{"formula": "zinc-blende GeSi", "case": "Gd-on-Si substitution", "xc": "DD-RSH-CAM", "distance from the Gd atom to its nearest neighbour, Ge (charge +1) [Å]": 2.73, "displacement of the Gd atom from the lattice site (charge +1) [Å]": 1.12, "distance from the Gd atom to its nearest neighbour, Ge (charge 0) [Å]": 2.74, "displacement of the Gd atom from the lattice site (charge 0) [Å]": 1.10, "distance from the Gd atom to its nearest neighbour, Ge (charge -1) [Å]": 2.77, "displacement of the Gd atom from the lattice site (charge -1) [Å]": 1.11}